r²SCAN+rVV10 gives one Zr atom on free-standing monolayer 1T-PtSe2 with one Se vacancy in the upper face (where it lands from below) an atoms-in-molecules (AIM) charge on Zr of 1.71 e, a Hirshfeld spin moment of Zr of 0.01 μB, a net spin moment of 2 μB, a minimum Zr–Se distance of 2.45 angstrom and a minimum Zr–Pt distance of 3.02 angstrom.
r²SCAN predicts that an oxygen–silicon divacancy (Va(O)–Va(Si)) in zircon (ZrSiO4) (defect charge of -2) has a Bader charge on a single Zr atom at 3.3 Å from the defect centre of 2.72 e, a Bader charge on a single Si atom at 3.4 Å from the defect centre of 3.18 e, a Bader charge on a single O atom at 3.5 Å from the defect centre of -1.49 e, a 2-atom average of the O net atomic charge (Bader) at 3.7 Å from the defect center of -1.49 e, a 2-atom average of the Zr net atomic charge (Bader) at 3.8 Å from the defect center of 2.67 e and a Bader charge on a single O atom at 4.1 Å from the defect centre of -1.49 e.
r²SCAN gives substitutional N on the O site next to a vacant O site (N(O)–Va(O)) in monoclinic zirconia (charge -1, on the O site with 4 Zr at 2.15 to 2.27 Å, atom: Zr with 5 O at 2.08 to 2.25 Å and 1 N at 2.14 Å, 2.1 Å from the defect) a ground-state partial charge on zirconium from Bader analysis of 2.36 e and a Δq_Bader(Zr) relative to the pristine bulk of -0.30 e.
r²SCAN on r²SCAN+rVV10 geometries predicts that a Zr atom (bonded to 4 Cl, and to 2 O of the surface) of intact adsorbed ZrCl4 on α-cristobalite SiO2(101) slab with single (Q3) silanols at a coverage of 4.9 nm⁻² (θ = 0.61 nm⁻²) has an initial-state Bader charge of Zr (no core hole) of 2.44 e, a Bader charge of Zr with the core hole (hole charge included) of 2.38 e and an adsorbate's uptake of Bader electrons in response to core ionisation (overstates the charge transfer) of 0.16.
r²SCAN gives a Zr atom (bonded to 5 O at 1.94 to 2.24 Å; 3.1 Å into the monoclinic ZrO2(010) from the electrode's outer plane) in a stack of TiN(001)–monoclinic ZrO2(010)–TiN(001) sandwich structure (remark: one small model of the interface; the stack has a lower, rebuilt form; the stack's own moments are left out) a ground-state atoms-in-molecules (AIM) charge on Zr of 2.64 e and an increase in electron population on the core-hole atom from states within about 1 eV of the Fermi energy of 0.76.
r²SCAN gives a vacant O site (Va(O)) in ordered Hf0.5Zr0.5O2 (space group #7) (polar orthorhombic phase, Hf and Zr in alternate (001) planes, charge +2, on the O site with 2 Hf at 2.04 to 2.14 Å and 1 Zr at 2.17 Å, atom: Zr with 6 O at 2.02 to 2.19 Å, 2.4 Å from the defect) a ground-state partial charge on zirconium from Bader analysis of 2.63 e and a Δq_Bader(Zr) relative to the pristine bulk of -0.04 e.
r²SCAN gives Zr on Ta's site in amorphous Ru50Ta50 (mean over sites) (remark: a learned potential made the glass) an atoms-in-molecules (AIM) charge on Zr of 1.43 e, a QTAIM atomic volume of Zr of 13.2 Å3, a Zr magmom of 0.0 μB and a shortest Zr–X distance (X = any atom) of 2.67 angstrom.
r²SCAN on r²SCAN+rVV10 geometries predicts that a Zr atom (bonded to 4 Cl, and to 2 N of the surface) of intact adsorbed ZrCl4 on amorphous Si3N4 with areal densities of 4.3 × 10¹⁴ NH2/cm² and 4.3 × 10¹⁴ NH/cm² (θ = 0.86 nm⁻²) (remark: one small patch, and a learned potential made the glass; the surface is metastable, as it has a lower form) has an initial-state Bader charge of Zr (no core hole) of 2.42 e.